Calculated properties

crystal & space group & case & functional & result \\
\hline
trigonal In2GaAlAs4 & P3m1 & - & SCAN & computed smallest direct gap 0.150 eV \\
tetragonal Cu6TaVTe8 & P-4m2 & - & PET-OMat-S (machine-learned potential) & volume 26.5 Å³/atom \\
trigonal In4AsSb3 & P3m1 & - & DFT (r2SCAN) & computed band gap 0.00 eV \\
monoclinic Ag2Ga2GeO6 & C2/m & - & DFT (PBEsol) & bulk modulus 121 GPa \\
tetragonal CaPtLi2 & P4/mmm & - & r2SCAN+SOC & formation energy -0.36 eV/atom \\
tetragonal Sr2ZnTe2F2 & P-4m2 & biaxially strained by +3.6% in the (100) plane & DFT (LDA) & computed smallest direct gap 1.014 eV \\
monoclinic CaZnIn & C2/m & - & DFT (PBEsol) & formation energy -0.40 eV/atom \\
orthorhombic RbKAuAs & Ama2 & - & MACE-MPA-0 (machine-learned potential) & lowest optical phonon at the zone centre (negative if imaginary) 35.50 cm⁻¹ \\